Computed values

Task: estimate the transition-state theory with Eckart tunneling on ωB97M-V//ωB97X-D3(BJ) result for the gas-phase ligand exchange Cu(Me-amd) + SiH3N(CH3)2 → Cu(N(CH3)2) + SiH3N(C(CH3)(NCH3))(CH3) (Me-amd: N,N'-dimethylacetamidinate) (remark: not checked against measurements; in ωB97M-V at 300 °C it's limited by the products' separation, so only an upper bound; overstated, as the saddle lies below the reactants).
Answer: log10 of the reaction efficiency k/k_coll at 100 °C in the high-pressure limit -10.7, log10 of the reaction efficiency k/k_coll at 200 °C in the high-pressure limit -8.5, log10 of the reaction efficiency k/k_coll at 300 °C in the high-pressure limit -7.1 and log10 of the reaction efficiency k/k_coll at 400 °C in the high-pressure limit -6.1

Task: estimate the transition-state theory on optB88-vdW//r2SCAN+rVV10 result for the reaction AlMe2(OiPr) → AlMe(OiPr)* + Me* (AlMe2(OiPr) = isopropoxodimethylaluminium) on bare Ru(0001) (1.01 nm² cell, gas at 10 Pa) (remark: r2SCAN+rVV10 missed its lab check on sticking probabilities; an upper limit; no saddle was found).
Answer: log10 of the reaction probability at 250 °C 0.0

Q: What does transition-state theory on optB88-vdW//r2SCAN+rVV10 give for the reaction [C2H3O2]* + Mo(C6H6)2 → [C2H3O2]Mo(C6H6)* + C6H6 at a full inhibitor layer of acetic acid (bound by AcOH → C2H3O2* + ½ H2; 5.6 per nm²) on bare TiN(100) surface (surface cell area 1.78 nm², p = 10 Pa) (remark: not checked against measurements; a structure isn't fully relaxed; from a constrained structure, not a true saddle; with estimated vibrations)?
A: The log10 of the reaction probability at 250 °C is -32.7.

Q: What does transition-state theory on r2SCAN+rVV10 give for the reaction [C4H9S]* + HfCl4 → Cl* + [C4H9S]HfCl3 at a full inhibitor layer of butanethiol (bound by BuSH → C4H9S* + ½ H2; 5.4 per nm²), less one molecule per cell, on bare (111) face of platinum (surface cell area 1.67 nm², p = 10 Pa) (remark: not checked against measurements; no saddle was found; the products lie above the transition state; with estimated vibrations)?
A: The log10 of the reaction probability at 250 °C is -9.1.

Q: What does transition-state theory with Eckart tunneling on ωB97M-V//ωB97X-D3(BJ) (ωB97X-V for some structures) give for the gas-phase metathesis MoOF4 + SiH3N(CH3)2 → MoO(N(CH3)2)F3 + SiH3F (remark: not checked against measurements; overstated, as the saddle lies below the reactants)?
A: The log10 of the reaction efficiency k/k_coll at 100 °C in the high-pressure limit is -3.6, the log10 of the reaction efficiency k/k_coll at 200 °C in the high-pressure limit is -4.2, the log10 of the reaction efficiency k/k_coll at 300 °C in the high-pressure limit is -4.6 and the log10 of the reaction efficiency k/k_coll at 400 °C in the high-pressure limit is -4.8.

Q: What does transition-state theory on optB88-vdW//r2SCAN+rVV10 give for the reaction WOCl4 → WOCl* + Cl* + Cl* + Cl* (in which further bonds part too) on bare (110) face of tungsten (surface cell area 1.13 nm², p = 10 Pa) (remark: r2SCAN+rVV10 missed its lab check on sticking probabilities; an upper limit; no saddle was found)?
A: The log10 of the reaction probability at 250 °C is 0.0.

Q: What does transition-state theory with Eckart tunneling on ωB97M-V//ωB97X-D3(BJ) give for the gas-phase ligand exchange NbH3Cp2 + Al(CH3)3 → NbH2(CH3)Cp2 + AlH(CH3)2 (remark: not checked against measurements)?
A: The log10 of the reaction efficiency k/k_coll at 100 °C in the high-pressure limit is -22.2, the log10 of the reaction efficiency k/k_coll at 200 °C in the high-pressure limit is -18.8, the log10 of the reaction efficiency k/k_coll at 300 °C in the high-pressure limit is -16.6 and the log10 of the reaction efficiency k/k_coll at 400 °C in the high-pressure limit is -15.0.

Task: estimate the transition-state theory on optB88-vdW//r2SCAN+rVV10 result for the reaction MoCl5 → MoCl4* + Cl* at a full inhibitor layer of diethyl disulfide (bound by Et2S2 → 2 C2H5S*; 2.6 per nm²) on bare (110) face of molybdenum (surface cell area 1.54 nm², p = 10 Pa) (remark: not checked against measurements; an upper limit; the inhibitors move aside, over an unknown barrier; with estimated vibrations).
Answer: log10 of the reaction probability at 400 °C 0.0

Task: estimate the transition-state theory with Eckart tunneling on ωB97M-V//ωB97X-D3(BJ) result for the gas-phase ligand exchange GeCl4 + BH3 → GeHCl3 + BH2Cl (remark: not checked against measurements).
Answer: log10 of the reaction efficiency k/k_coll at 100 °C in the high-pressure limit -10.6, log10 of the reaction efficiency k/k_coll at 200 °C in the high-pressure limit -9.1, log10 of the reaction efficiency k/k_coll at 300 °C in the high-pressure limit -8.2 and log10 of the reaction efficiency k/k_coll at 400 °C in the high-pressure limit -7.5

Q: What does transition-state theory with Eckart tunneling on ωB97M-V//ωB97X-D3(BJ) give for SiHCl3 + SiH2I2 → SiHCl2I + SiH2ClI (gas-phase ligand exchange) (remark: not checked against measurements)?
A: The log10 of the reaction efficiency k/k_coll at 100 °C in the high-pressure limit is -28.7, the log10 of the reaction efficiency k/k_coll at 200 °C in the high-pressure limit is -23.8, the log10 of the reaction efficiency k/k_coll at 300 °C in the high-pressure limit is -20.6 and the log10 of the reaction efficiency k/k_coll at 400 °C in the high-pressure limit is -18.3.

Task: estimate the transition-state theory with Eckart tunneling on ωB97M-V//ωB97X-D3(BJ) result for the gas-phase reaction Si(CH3)2(N(CH3)2)2 + HOSiH2OSiH2OH → Si(CH3)2(N(CH3)2)(OSiH2OSiH2OH) + HN(CH3)2 (second reactant: a molecular model of a pair of neighbouring silanols; surface modeled: silica) (remark: not checked against measurements; a proton relay through the neighboring OH wasn't searched, and can be far lower; part of the path wasn't followed, so the barrier may be higher).
Answer: log10 of the reaction efficiency k/k_coll at 100 °C in the high-pressure limit -11.6, log10 of the reaction efficiency k/k_coll at 200 °C in the high-pressure limit -10.9, log10 of the reaction efficiency k/k_coll at 300 °C in the high-pressure limit -10.5 and log10 of the reaction efficiency k/k_coll at 400 °C in the high-pressure limit -10.2

Task: estimate the transition-state theory with Eckart tunneling on ωB97M-V//ωB97X-D3(BJ) result for the gas-phase reaction Hf(CH3O)3Cp + SiH3NHSiH3 → Hf(N(SiH3)2)(CH3O)3 + CpH (second reactant: a molecular model of an imide bridge; surface modeled: silicon nitride) (remark: not checked against measurements).
Answer: log10 of the reaction efficiency k/k_coll at 100 °C in the high-pressure limit -21.0, log10 of the reaction efficiency k/k_coll at 200 °C in the high-pressure limit -18.2, log10 of the reaction efficiency k/k_coll at 300 °C in the high-pressure limit -16.2 and log10 of the reaction efficiency k/k_coll at 400 °C in the high-pressure limit -14.8

Q: What does transition-state theory with Eckart tunneling on ωB97M-V//ωB97X-D3(BJ) give for the gas-phase ligand exchange AlCl3 + SiH2I2 → AlCl2I + SiH2ClI (remark: not checked against measurements)?
A: The log10 of the reaction efficiency k/k_coll at 100 °C in the high-pressure limit is -10.8, the log10 of the reaction efficiency k/k_coll at 200 °C in the high-pressure limit is -9.7, the log10 of the reaction efficiency k/k_coll at 300 °C in the high-pressure limit is -9.0 and the log10 of the reaction efficiency k/k_coll at 400 °C in the high-pressure limit is -8.4.

Q: What does transition-state theory with Eckart tunneling on ωB97M-V//ωB97X-D3(BJ) give for the insertion Ta(CH3)3Cl2(g) + SiH2(g) → Ta(SiH2CH3)(CH3)2Cl2(g) (remark: this method missed its lab check on rates; a lower saddle may exist; may be far slower at low pressure)?
A: The log10 of the reaction efficiency k/k_coll at 100 °C in the high-pressure limit is -6.4, the log10 of the reaction efficiency k/k_coll at 200 °C in the high-pressure limit is -5.9, the log10 of the reaction efficiency k/k_coll at 300 °C in the high-pressure limit is -5.5 and the log10 of the reaction efficiency k/k_coll at 400 °C in the high-pressure limit is -5.2.

Task: estimate the transition-state theory with Eckart tunneling on ωB97M-V//ωB97X-D3(BJ) result for the gas-phase reaction In(CH3)3 + N2H4 → In(NH2NH)(CH3)2 + CH4 (remark: this method missed its lab check on rates).
Answer: log10 of the reaction efficiency k/k_coll at 100 °C in the high-pressure limit -14.1, log10 of the reaction efficiency k/k_coll at 200 °C in the high-pressure limit -12.4, log10 of the reaction efficiency k/k_coll at 300 °C in the high-pressure limit -11.1 and log10 of the reaction efficiency k/k_coll at 400 °C in the high-pressure limit -10.1

Q: What does transition-state theory with Eckart tunneling on ωB97M-V//ωB97X-D3(BJ) give for the gas-phase reaction SiCl(CH3)3 + HI → SiI(CH3)3 + HCl (remark: this method missed its lab check on rates)?
A: The log10 of the reaction efficiency k/k_coll at 100 °C in the high-pressure limit is -25.7, the log10 of the reaction efficiency k/k_coll at 200 °C in the high-pressure limit is -21.0, the log10 of the reaction efficiency k/k_coll at 300 °C in the high-pressure limit is -18.0 and the log10 of the reaction efficiency k/k_coll at 400 °C in the high-pressure limit is -15.8.